First-principles data

formula; space group; method; result
monoclinic C4H4BrCsN2O3; P21/c, no. 14; r2SCAN+rVV10; "hydrostatic pressure coefficient of the energy gap -30.9 meV/GPa; theoretical dE_g/d ln V 0.41 eV; theoretical V(∂Eg^dir/∂V) 0.33 eV; hydrostatic bulk modulus 13.1 GPa"
orthorhombic K2Mn(SO4)F3; Pbcn, no. 60; r2SCAN+U; "hydrostatic pressure coefficient of the energy gap -6.1 meV/GPa; theoretical dE_g/d ln V 0.21 eV; theoretical V(∂Eg^dir/∂V) 0.18 eV; relative change in magnetic moment per unit volumetric strain, (dM/M)/(dV/V) 0.07; hydrostatic bulk modulus 34.5 GPa"
tetragonal Ni2O(SO4); I41/amd, no. 141; r2SCAN+U; "hydrostatic pressure coefficient of the energy gap -1.2 meV/GPa; theoretical dE_g/d ln V 0.17 eV; theoretical V(∂Eg^dir/∂V) 0.17 eV; relative change in magnetic moment per unit volumetric strain, (dM/M)/(dV/V) 0.05; hydrostatic bulk modulus 142 GPa"
tetragonal Ba3ZrS5; I4/mcm, no. 140; r2SCAN+rVV10; "hydrostatic pressure coefficient of the energy gap -38.5 meV/GPa; theoretical dE_g/d ln V 1.58 eV; theoretical V(∂Eg^dir/∂V) 1.60 eV; hydrostatic bulk modulus 40.9 GPa"